Simulation summary

crystalline Tc3Ta on amorphous HfO2 with 2 O/nm² between them
functional: r²SCAN with HSE06 band edges
remark: a learned potential made the glass; doubtful
Schottky barrier Φ_p: 3.634 eV

CaPb/a-HfO2
functional: DFT-r2SCAN
remark: a learned potential made the glass; this method failed a lab check: effective work function on HfO₂
metal gate effective work function: 3.299 eV

Ti3Sb contact to ZnTe(110)
functional: r²SCAN with HSE06 band edges
remark: this method failed its lab check
Schottky barrier Φ_n: 1.00 eV
Schottky barrier Φ_p: 0.95 eV

NbB(001) [Cmcm] contact to GaPO4(0001) [P3121]
functional: r²SCAN+rVV10 with HSE06 band edges
remark: this method failed a lab check: a barrier's change between two metals on one substrate
Schottky barrier Φ_n: 2.00 eV
Schottky barrier Φ_p: 4.71 eV

MoTe2(0001) [P63/mmc]/AgAlTe2(101) [I-42d]
functional: r²SCAN+rVV10
W_sep: 0.22 J/m²
shortest nearest-neighbor distance across the interface: 3.36 angstrom
interface dipole: -0.12 eV

MgO(100) [Fm-3m]/FeCo(110) [Pm-3m]
functional: r²SCAN+rVV10
remark: this method missed its lab check
film material's bulk k-value (static, out-of-plane): 9.38
surface-normal component of the film material's bulk electronic dielectric tensor: 3.01

crystalline NbRu/a-HfO2, interfacial oxygen 2 nm⁻²
functional: DFT-r2SCAN
remark: a learned potential made the glass
work function of the separated electrode: 4.512 eV
unrelaxed W_sep: 3.067 J/m²

Ti3Fe/a-ZrO2
functional: DFT-r2SCAN
remark: a learned potential made the glass
work function of the separated electrode: 3.557 eV
unrelaxed W_sep: 4.353 J/m²

YTaO4(001) [P2/c]/CaTiO3(010) [Pnma]
functional: r²SCAN+rVV10
W_sep: 2.13 J/m²
shortest nearest-neighbor distance across the interface: 2.08 angstrom
interface dipole: 3.45 eV

In(101)/VC(110) stack
functional: r²SCAN+rVV10
interfacial spacing d: 2.03 angstrom

PtCoO2 contact to ZnO(000-1)
functional: DFT-r2SCAN
interfacial energy σ: -0.14 J/m²

Li contact to ZnSe(001)
functional: r²SCAN with HSE06 band edges
remark: this method failed a lab check: a barrier's change between two contacts on one III–V crystal; this method failed a lab check: a barrier's change between two nitrides or other such compounds on Si or Ge
Schottky barrier Φ_n: -0.15 eV
Schottky barrier Φ_p: 2.44 eV

W(110)/CaWO4(001) stack
functional: r²SCAN+rVV10
interfacial spacing d: 1.68 angstrom

largely disordered Zn3Mo/a-HfO2, interfacial oxygen 7 nm⁻²
functional: r²SCAN with HSE06 band edges
remark: a learned potential made the glass; doubtful
Schottky barrier Φ_p: 3.366 eV

Al(111)/O-terminated PtCoO2(0001) stack
functional: r²SCAN+rVV10
interfacial spacing d: 1.83 angstrom

Pt2Ge3(100) [Pnma]/CdZnTe2(100) [P-4m2] [zincblende (110)]
functional: r²SCAN+rVV10
shortest nearest-neighbor distance across the interface: 2.64 angstrom
interface dipole: -0.12 eV